We ran PET-OMAD-S (machine-learned potential) on a (001) slab of HfPtGe (Pnma, no. 62) (19.1 Å thick layer) and found that its surface energy σ is 2.09 J m-2.
We ran HISS on a (010) slab of MnGa2O4 (C2/m, no. 12) (6.0 Å thick layer) (remark: not the ground state; doubtful: it includes the strain energy of another functional's geometry) and found that its surface energy σ is 0.96 J m-2.
When a (010) slab of Al4GaP3As2 (Cm, no. 8) (7.8 Å thick layer) is calculated with DFT-r2SCAN, the surface energy σ is 0.93 J m-2.
When the (001) surface of Au3Ag2Zn2 (C2/m) (12.6 Å film) is calculated with r²SCAN+D3(BJ)-ATM+SOC (remark: doubtful: it includes the strain energy of another functional's geometry), the surface energy σ is 1.44 J m-2.
We ran DFT-r2SCAN on a (001) slab of VMo (P4/nmm, no. 129) (12.2 Å thick layer) (remark: doubtful: the cells may differ in a second way, such as a distortion that only some of them made, so their differences needn't come from the stated change) and found that its surface energy σ is 3.53 J m-2.
We ran SCAN+rVV10 on a (100) slab of CaLa2O2 (I4/mmm, no. 139) (8.2 Å thick layer) (remark: doubtful: it includes the strain energy of another functional's geometry) and found that its surface energy σ is 0.68 J m-2.
When a (100) slab of TiRuAgAl (I-4m2, no. 119) (5.6 Å thick layer) is calculated with DFT-PBEsol, the surface energy σ is 2.00 J m-2.
We ran PET-OMat-S (machine-learned potential) on a (001) slab of ZrCoSi (Pnma, no. 62) (14.1 Å thick layer) and found that its surface energy σ is 2.25 J m-2.
When the (110) surface of HfRuSb (F-43m) (13.2 Å film) is calculated with HISS (remark: doubtful: it includes the strain energy of another functional's geometry), the surface energy σ is 1.54 J m-2.
We ran DFT-r2SCAN on a (001) slab of Sr2Au (Pnnm, no. 58) (9.0 Å thick layer) and found that its surface energy σ is 0.55 J m-2.
When a (100) slab of SrCaAg (I4mm, no. 107) (9.5 Å thick layer) is calculated with DFT-HSE06 (remark: doubtful: it includes the strain energy of another functional's geometry), the surface energy σ is 0.59 J m-2.
We ran PET-OMat-S (machine-learned potential) on the (110) surface of ScZrRuAg (P4mm) (6.7 Å film) and found that its surface energy σ is 1.32 J m-2.
When a (100) slab of Au3SbBi2 (Cmcm, no. 63) (20.4 Å thick layer) is calculated with DFT-r2SCAN, the surface energy σ is 0.55 J m-2.
We ran optPBE-vdW on a (110) slab of Mg3Au2Zn2 (Cmmm, no. 65) (11.9 Å thick layer) and found that its surface energy σ is 0.98 J m-2.
When a (100) slab of SnHgS2 (P-1, no. 2) (3.7 Å thick layer) is calculated with DFT-r2SCAN, the surface energy σ is 0.24 J m-2.
When a (100) slab of MgLaSn (P4/nmm, no. 129) (9.2 Å thick layer) is calculated with optB88-vdW, the surface energy σ is 1.08 J m-2.
When a (110) slab of TiPtAu (P4/nmm, no. 129) (9.5 Å thick layer) is calculated with r²SCAN+rVV10, the surface energy σ is 1.85 J m-2.
When a (001) slab of LaSbO4 (I41/a, no. 88) (5.8 Å thick layer) is calculated with MACE-MPA-0 (machine-learned potential), the surface energy σ is 0.73 J m-2.
When a (110) slab of LaYInGa (P4mm, no. 99) (13.0 Å thick layer) is calculated with DFT-PBEsol, the surface energy σ is 1.02 J m-2.
When a (100) slab of Ga4AlSb5 (I-4, no. 82) (19.4 Å thick layer) is calculated with DFT-r2SCAN (remark: doubtful: it includes the strain energy of another functional's geometry), the surface energy σ is 0.80 J m-2.
When a (010) slab of Cd2HgTe3 (Cc, no. 9) (20.7 Å thick layer) is calculated with SevenNet-0 (machine-learned potential), the surface energy σ is 0.12 J m-2.
We ran DFT-r2SCAN on the (11-20) surface of Ti2SnN (P63/mmc) (6.3 Å film) and found that its surface energy σ is 1.59 J m-2.
We ran DFT-PBEsol on a (0001) slab of Sc4Co2Au (R-3m, no. 166) (21.3 Å thick layer) and found that its surface energy σ is 1.26 J m-2.
We ran PET-OMat-S (machine-learned potential) on a (100) slab of HfWO4 (P4/nmm, no. 129) (7.1 Å thick layer) (remark: doubtful: the cells may differ in a second way, such as a distortion that only some of them made, so their differences needn't come from the stated change) and found that its surface energy σ is 1.39 J m-2.
When a (10-11) slab of RhPt2Ga2 (P-3m1, no. 164) (8.8 Å thick layer) is calculated with DFT-r2SCAN, the surface energy σ is 1.54 J m-2.
When the (110) surface of CsHgBrI2 (P21/m) (10.2 Å film) is calculated with r²SCAN+SOC (remark: doubtful: it includes the strain energy of another functional's geometry), the surface energy σ is 0.06 J m-2.
We ran SevenNet-l3i5 (machine-learned potential) on a (11-20) slab of PdSn (P63/mmc, no. 194) (8.1 Å thick layer) and found that its surface energy σ is 0.69 J m-2.
When a (001) slab of MoCo5Pt6 (Immm, no. 71) (11.3 Å thick layer) is calculated with PET-OMat-S (machine-learned potential), the surface energy σ is 2.12 J m-2.
We ran AM05 on a (11-20) slab of PtCuAl3 (P3m1, no. 156) (6.3 Å thick layer) (remark: doubtful: it includes the strain energy of another functional's geometry) and found that its surface energy σ is 1.52 J m-2.
We ran DFT-PBEsol on a (100) slab of CaPtZnAl2 (I4mm, no. 107) (6.2 Å thick layer) and found that its surface energy σ is 1.24 J m-2.
When a (010) slab of Ba2Ir2BGe2 (C2/m, no. 12) (10.7 Å thick layer) is calculated with PET-OMAD-S (machine-learned potential), the surface energy σ is 1.14 J m-2.
We ran DFT (LDA) on a (001) slab of TiNbSi4 (C2/m, no. 12) (7.2 Å thick layer) (remark: doubtful: it includes the strain energy of another functional's geometry) and found that its surface energy σ is 1.97 J m-2.